Calculated properties

## bare Mo(110) surface, reaction [C5H7O2]* + MoOF4 → F* + [C5H7O2]MoOF3* at a full inhibitor layer of acetylacetone (enol) (bound by Hacac → C5H7O2* + ½ H2; 3.3 per nm²), 1.54 nm² cell, gas at 10 Pa
transition-state theory on optB88-vdW//r2SCAN+rVV10 results
remark: not checked against measurements; each molecule is taken to wait as the bound ion; from a constrained structure, not a true saddle; the adsorbed precursor is ionized, so this holds only at about one per cell; with estimated vibrations
log10 of the surface reaction rate constant relative to the adsorbed state, k in s⁻¹, T = 400 °C: 2.8

## α-Al2O3, v(O)–v(Al) center, charge -1
DFT-r2SCAN results
Bader charge of one Al atom 2.9 Å from the defect center: 2.51 e
Bader charge of one O atom 2.9 Å from the defect center: -1.67 e
avg. Bader charge (2 O sites, 3.0 Å from defect center): -1.66 e
Bader charge of one Al atom 3.0 Å from the defect center: 2.52 e
Bader charge of one O atom 3.2 Å from the defect center: -1.68 e
Bader charge of one O atom 3.4 Å from the defect center: -1.68 e

## OZn, v(Zn)–Mg(Zn) center, in the lowest form on its migration path
DFT-HSE06 results
remark: a rival form or path lies close; not checked against measurements
minimum principal component of the elastic dipole tensor, charge state -2, Fermi level at the valence band maximum (positive for expansion): 1.3 eV
intermediate principal component of the defect elastic dipole in charge state -2, Fermi energy at the valence-band maximum, positive for a defect that expands the host: 2.1 eV
most positive principal value of the elastic dipole tensor for charge state -2, Fermi level pinned at the VBM (positive for an expansive defect): 2.1 eV

## pristine Ir(111), C atom (bonded to 2 H and 2 C) of intact adsorbed CpH, coverage 0.98 per nm²
r2SCAN+rVV10 results
C-H bond distance: 1.10 angstrom
min. C-C bond distance: 1.51 angstrom
longest C-C bond distance: 1.53 angstrom
vertical distance above the highest heavy atom of the adsorbate-free surface: 2.8 angstrom